Calculated properties

Mn3GeC (Pm-3m, cubic) by r2SCAN, with independent particles => extinction coefficient k of the film at 193 nm 2.14, film n at 193 nm 1.56
Mg3Ag6Ga (P21/m, monoclinic) by r2SCAN, with independent particles => extinction coefficient k of the film at 193 nm 1.33, film n at 193 nm 0.81